Calculated properties

LDA gives a neutral vacant vanadium site in MoVS2Te2 (P3m1, No. 156) (24-atom host supercell) a DOS within ~0.4 eV of EF of 0.353 states/eV per atom, a net spin magnetization integrated over the cell of 0.002 μ_B and a largest local spin magnetic moment μ_spin of 0.001 μ_B.

PBE gives substitutional manganese on the tungsten site in WRe (Cmmm, No. 65) (dopant: Mn, 25%) a DOS within ~0.4 eV of EF of 0.824 states/eV per atom, a spin polarization P close to the Fermi level of 8.54 %, a net spin magnetization integrated over the cell of 2.588 μ_B and a largest local spin magnetic moment μ_spin of 2.534 μ_B.